Calculated properties

crystal; symmetry; system; method; remark; result
chalcopyrite CuBS2; -; Cu-site Pd, 1 out of 8; r2SCAN; -; "net spin moment of the cell 0.998 μB; largest spin moment on one atom 0.455 μB"
ZrPd4Al3; R-3m; Ta substituting for Zr, 1 in 4; r2SCAN+SOC; -; density of states within about 0.4 eV of the Fermi level 0.479 states/eV per atom
BiIn3Se; P2_1/m; (001) face, 9.6-Å-thick slab; HSE06; doubtful: it includes the strain energy of another functional's geometry; surface energy 0.38 J/m²
BiKS2; P-3m1; (10-10) face, 7.0-Å-thick slab; TPSS; -; electron affinity 3.37 eV